{"compound": "monoclinic SnPb2HgSeTe3", "space_group": "Pm", "method": "SevenNet-0 (machine-learned potential)", "compression modulus [GPa]": 22}
{"compound": "monoclinic ordered Ga0.5Al0.5Sb", "space_group": "Cm", "method": "PET-MAD-S 1.6 (machine-learned potential)", "remark": "without LO-TO splitting", "ω_max(Γ) [1/cm]": 263}
{"compound": "monoclinic CoNi2Si6", "space_group": "C2/m", "system": "Si_Co^0, 36-atom supercell, referenced to the pure elements", "method": "r2SCAN+rVV10", "remark": "doubtful: it includes the strain energy of another functional's geometry", "energy of formation [eV]": 4.27}
{"compound": "tetragonal ordered HfSn0.5Si0.5O4", "space_group": "I-4m2", "system": "V_Si^0, periodic cell with 48 atoms", "method": "DFT (PBE)", "net μ_spin per cell [Bohr magnetons]": 4, "maximum local spin moment [Bohr magnetons]": 0.672}
{"compound": "orthorhombic TiVSi4", "space_group": "F222", "method": "MACE-MPA-0 (machine-learned potential)", "remark": "without LO-TO splitting", "ω_max(Γ) [1/cm]": 411}
{"compound": "(10-10)-oriented wurtzite aluminium nitride surface", "space_group": "P63mc", "system": "d_slab = 10.8 Å", "method": "DFT (PBEsol)", "calculated minimum direct band gap [eV]": 2.759, "experiment": "bulk AlN (P63mc): band gap = 6.28 eV"}
{"compound": "monoclinic Ag2ZnSnO4", "space_group": "C2/m", "method": "hybrid DFT (HSE06)", "calculated minimum direct band gap [eV]": 1.999}
{"compound": "(110)-oriented bcc strontium surface", "system": "d_slab = 16.5 Å", "method": "DFT (LDA)", "work function φ [eV]": 1.28, "experiment": "Sr (Fm-3m): work function = 2.74 eV (approximate, photoelectric threshold)"}